Calculations on the aluminum–boron complex (Al_Si–B_C) in 4H-SiC (ground-state configuration in each charge state) with HSE06 hybrid DFT (remark: not checked against measurements) yield a relaxation volume in charge state -1 with the Fermi level at the valence band maximum of 8.4 Å³, a defect relaxation volume in charge state -1 at EF = E_CBM of 8.0 Å³, a rate of change of the formation energy with equibiaxial tensile strain in (001), charge -1, Fermi level at the top of the valence band of -160 meV/%, a lowest slope of formation energy vs. tensile strain among defect orientations, uniaxial stress along [100], charge -1, Fermi level at the valence band maximum of -106 meV/% and a formation energy change per unit tensile strain under [100] uniaxial stress, highest value over orientations, q = -1, EF at the valence band maximum of -42 meV/%. Calculations on the magnesium–yttrium complex (Mg_Zr–Y_Zr) in monoclinic ZrO2 (ground-state configuration in each charge state) with HSE06 hybrid DFT (remark: not checked against measurements) yield a defect relaxation volume for q = 0 of 5.6 Å³. With HSE06 hybrid DFT, we obtain for the barium–sulfur complex (Ba_Hf–S_O) in baddeleyite-type HfO2 (ground-state configuration in each charge state) (remark: not checked against measurements) a defect relaxation volume for q = 0 of 20.0 Å³, a slope of the defect formation energy versus biaxial strain in the (001) plane (tensile positive) for charge state 0 of -481 meV/% and a strain derivative of the defect formation energy under uniaxial tension along [100], charge state 0 of -155 meV/%. Calculations on the sulfur–vacancy complex (S_N–V_Al) in wurtzite AlN in P6_3mc (ground-state configuration in each charge state) with r2SCAN meta-GGA (remark: not checked against measurements) yield a relaxation volume in charge state -1 with the Fermi level at the valence band maximum of 11.0 Å³, a defect relaxation volume in charge state -1 at EF = E_CBM of 4.2 Å³, a rate of change of the formation energy with equibiaxial tensile strain in (001), charge -1, Fermi level at the top of the valence band of -305 meV/%, a lowest slope of formation energy vs. tensile strain among defect orientations, uniaxial stress along [100], charge -1, Fermi level at the valence band maximum of -125 meV/% and a formation energy change per unit tensile strain under [100] uniaxial stress, highest value over orientations, q = -1, EF at the valence band maximum of -84 meV/%. Calculations on the aluminum–niobium complex (Al_Sn–Nb_Sn) in cassiterite (SnO2) (ground-state configuration in each charge state) with HSE06 hybrid DFT (remark: not checked against measurements) yield a relaxation volume in charge state +1 with the Fermi level at the valence band maximum of -8.8 Å³ and a defect relaxation volume in charge state +1 at EF = E_CBM of 0.0 Å³. With DD-r²SCAN, we obtain for the magnesium–nitrogen complex (Mg_Al–N_O) in sapphire (Al2O3) (ground-state configuration in each charge state) (remark: not checked against measurements) a relaxation volume in charge state -1 with the Fermi level at the valence band maximum of 6.9 Å³ and a defect relaxation volume in charge state -1 at EF = E_CBM of -1.1 Å³. Calculations on the tin–vacancy complex (Sn_Ga–V_Ga) in zinc blende GaAs in F-43m (ground-state configuration in each charge state) with HSE06 hybrid DFT yield a relaxation volume in charge state -2 with the Fermi level at the valence band maximum of -5.9 Å³, a defect relaxation volume in charge state -2 at EF = E_CBM of -43.4 Å³, a (dE_f/dε_∥)_min over orientations, (001) biaxial strain, tension positive, q = -2, EF = E_VBM of 28 meV/%, a biaxial strain coefficient of the defect formation energy ((001) plane, tensile positive), highest value over all orientations, charge state -2, Fermi energy at the valence-band edge of 36 meV/%, a lowest slope of formation energy vs. tensile strain among defect orientations, uniaxial stress along [110], charge -2, Fermi level at the valence band maximum of 10 meV/% and a formation energy change per unit tensile strain under [110] uniaxial stress, highest value over orientations, q = -2, EF at the valence band maximum of 19 meV/%. Calculations on the gallium–vacancy pair (Ga_Si–V_Si) in diamond cubic Si in Fd-3m (ground-state configuration in each charge state) with r2SCAN meta-GGA yield a relaxation volume in charge state +1 with the Fermi level at the valence band maximum of -3.9 Å³, a defect relaxation volume in charge state +1 at EF = E_CBM of -6.7 Å³, a rate of change of the formation energy with equibiaxial tensile strain in (001), charge +1, Fermi level at the top of the valence band of 30 meV/%, a lowest slope of formation energy vs. tensile strain among defect orientations, uniaxial stress along [110], charge +1, Fermi level at the valence band maximum of 10 meV/% and a formation energy change per unit tensile strain under [110] uniaxial stress, highest value over orientations, q = +1, EF at the valence band maximum of 18 meV/%.